Calculated properties

| compound | symmetry | case | functional | E(ε) − E(0) [meV per atom] | tension-positive uniaxial stress [GPa] |
|---|---|---|---|---|---|
| Cs$_{2}$PdH$_{4}$ | P4$_{2}$/mnm | +3.6% strain along [001], no Poisson relaxation | PET-OMAD-S (machine-learned potential) | 1.606 | 0.559 |